First-principles data

Tricarbonyl(cycloheptatriene)molybdenum adsorbed on a full inhibitor layer of trimethoxy(propyl)silane (bound by Si(nPr)(OMe)3 + H* → SiC5H13O2* + CH4O; 2.8 per nm²), less one molecule per cell, on amorphous SiO2 surface bearing 4.1 OH groups per nm² (at a gas pressure of 10 Pa, in a 1.45 nm² simulation cell) was studied in transition-state theory on r2SCAN+rVV10 (remark: not checked against measurements; one patch of a glass that a learned potential made; the slab has a lower form; with estimated vibrations), where its log10 of the equilibrium fractional coverage by the intact molecule, ignoring reactions (250 °C) equals -5.7.